| Crystal | Case | Functional | Remark | NQCC C_Q for Ga-71 [MHz] | Quadrupolar asymmetry |
|---|---|---|---|---|---|
| a-InGaZnO4 (cooling rate 3 K/ps) | Ga atom (bonded to 4 O; to 5 O without the defect; 3.13 Å from the defect) at an O vacancy (charge +2; the missing O was bonded to 1 In, 1 Ga and 2 Zn; nearest metals Zn at 1.8 Å, Zn at 1.8 Å, Ga at 2.7 Å, In at 3.0 Å and Zn at 3.0 Å) | r2SCAN meta-GGA | such values missed their lab check; a learned potential made the glass; includes a lasting rearrangement of the glass | 20.0 | 0.78 |